Simulation summary

We ran DFT (LDA) on the monoclinic InGa₄P₅(010) surface (space group Cm) (t_film = 3.9 Å) (remark: doubtful: it includes the strain energy of another functional's geometry) and found that its γ_surf is 0.75 J/m². When a sheet of NbWS2Se2 (space group Cm) (1 layer) is calculated with r2SCAN+D3(BJ), the average DOS within approximately ±0.2 eV of the Fermi level is 0.464 states/eV per atom.